DSH+SOC predicts that antifluorite rubidium monoxide (at 1.5 GPa) has a computed minimum direct band gap of 5.261 eV.
DFT (PBEsol) gives Ga<sub>2</sub>Al<sub>2</sub>NP<sub>3</sub> (space group P3m1, #156) (remark: doubtful: the gap is so narrow that the bands may be crossed or inverted) a computed minimum direct band gap of 0.101 eV.
HSE06 hybrid DFT predicts that InGa<sub>4</sub>AlP<sub>6</sub> (space group Pmm2, #25) has a computed minimum direct band gap of 2.255 eV and a direction-averaged hole mass m<sub>h</sub> (harmonic mean) of 0.271 mₑ.
HSE06 hybrid DFT predicts that SrP<sub>2</sub>PtO<sub>6</sub> (space group R-3m, #166) has a computed minimum direct band gap of 2.502 eV and a median photon energy hν for optical transitions of 8.201 eV.
HSE06+D3 gives C<sub>4</sub>H<sub>11</sub>NO<sub>2</sub>S (space group Pmn2<sub>1</sub>, #31) (+3.38% shear strain between [100] and [001]) a computed minimum direct band gap of 8.092 eV, a direction-averaged hole mass m<sub>h</sub> (harmonic mean) of 1.465 mₑ, a strain energy per atom of 0.484 meV/atom and a shear stress τ of 0.530 GPa.
GW (G0W0@r²SCAN) predicts that C4H10F4SnS2 (space group P21/c) has a computed minimum direct band gap of 7.393 eV.
r²SCAN+D3(BJ) predicts that RbPaF<sub>6</sub> (space group Cmme, #67) (at 2.5 GPa) has a computed minimum direct band gap of 4.603 eV.
r2SCAN meta-GGA predicts that Rb<sub>3</sub>KIn<sub>4</sub>P<sub>4</sub>H<sub>4</sub> (space group R3m, #160) has a computed minimum direct band gap of 1.791 eV.